Computed values

At the ωB97X-D3(BJ) level, the gas-phase protolysis YCl3 + (CH3)3CNH2 → Y((CH3)3CNH)Cl2 + HCl shows a r_Y–N (new bond in product 1) of 2.11 Å, a Mayer bond index for the Y-N bond formed in the first product of 0.91, a Hirshfeld partial charge on the Y atom of the first product of 0.75 e, a H–Cl internuclear separation for the new bond in the second-listed product of 1.28 Å and a BO_Mayer(H–Cl) of the new bond in product 2 of 0.99.